Computed values

When C6H14Cl2N2O2Zn [P-1, no. 2] (under 3 GPa pressure) is calculated with HSE06+D3(BJ), the theoretical VBM–CBM gap is 5.61 eV.
When GeSi5 [P2/c, no. 13] is calculated with DFT-PBEsol (remark: doubtful), the electron effective mass is 0.28 m_e.
We ran DFT (r2SCAN) on the tantalum molybdenum boride TaMo2B2 [P4/mbm, no. 127] and found that its atomic volume is 11.8 Å3/atom.
We ran MACE-MPA-0 (machine-learned potential) on Ba2HgAsBi [Cmc21, no. 36] and found that its B_0 is 27 GPa.